Crystal	Space group	Case	Functional	Remark	Result	experimental value
Zn₂SiO₄-I	-	-	r²SCAN+D3(BJ)	-	one-third of the trace of the high-frequency dielectric tensor 2.971; directionally averaged long-wavelength refractive index 1.724; Δn (n_e − n_o) 0.030	refractive index 1.7 (willemite, single crystal, at 589 nm, single value for birefringent crystal), size of the birefringence 0.03 (willemite, at 589 nm)
BaGeAs	No. 187	(112̄0) surface plane, film 4.6 angstroms in thickness	r²SCAN+SOC	doubtful: it includes the strain energy of another functional's geometry	E_surf 0.4 J/m2	-
Ru3NiAl6	Amm2	-	HSE06 hybrid DFT	-	DOS near E_F (about ±0.4 eV) 0.237 states/eV per atom	-
Ni₃Cu	No. 44	-	HSE06 hybrid DFT	-	DOS near E_F (about ±0.2 eV) 0.347 states/eV per atom; spin polarization near E_F -38.94 %; largest single-site spin moment (m_max) 0.798 Bohr magnetons	-